DFT results

Q: What does HSE give for tungsten at an interstitial site (W_i) in monoclinic HfO2 (charge -1, spin 1/2, about C1 symmetry, nucleus: W with 5 O at 2.11 to 2.28 Å and 2 Hf at 2.55 to 2.58 Å, part of the defect and with the most spin) (remark: transition-metal guests' couplings missed their lab check; much of the isotropic part may be the PAW potential's error; the PAW potential made test molecules' isotropic parts too large; the orbital term is left out, and may be large; the isotropic part lacks core polarization; in a test radical the isotropic part was over 25% off the all-electron value)?
A: The principal ¹⁸³W hyperfine value (smallest in size) is 7.52 MHz, the principal ¹⁸³W hyperfine value (middle in size) is -30.9 MHz and the principal ¹⁸³W hyperfine value (largest in size) is -80.9 MHz.

Q: What does HSE give for the vacancy–tungsten complex (V_In–W_In) in Ga1 In1 O4 Zn1 (space group P2/m) (Ga and Zn ordered in rows, charge +2, spin 1, on the In site with 6 O at a mean 2.19 Å and the In site with 6 O at a mean 2.19 Å, about C2 symmetry, nucleus: W with 6 O at 1.80 to 2.07 Å, part of the defect, 5.2 Å from the atom with the most spin) (remark: transition-metal guests' couplings missed their lab check; the PAW potential made test molecules' isotropic parts too large; the isotropic part lacks core polarization; in a test radical the isotropic part was over 25% off the all-electron value)?
A: The principal ¹⁸³W hyperfine value (smallest in size) is 0.00 MHz, the principal ¹⁸³W hyperfine value (middle in size) is -0.02 MHz and the principal ¹⁸³W hyperfine value (largest in size) is 0.03 MHz.

Q: What does HSE give for tungsten at an interstitial site (W_i) in alpha-Al2O3 (charge +1, spin 1/2, about Ci symmetry, nucleus: W with 6 O at 2.13 to 2.15 Å and 2 Al at 2.28 Å, part of the defect and with the most spin) (remark: transition-metal guests' couplings missed their lab check; much of the isotropic part may be the PAW potential's error; the PAW potential made test molecules' isotropic parts too large; the orbital term is left out, and may be large; the isotropic part lacks core polarization; in a test radical the isotropic part was over 25% off the all-electron value)?
A: The principal ¹⁸³W hyperfine value (smallest in size) is -143 MHz, the principal ¹⁸³W hyperfine value (middle in size) is -191 MHz and the principal ¹⁸³W hyperfine value (largest in size) is -225 MHz.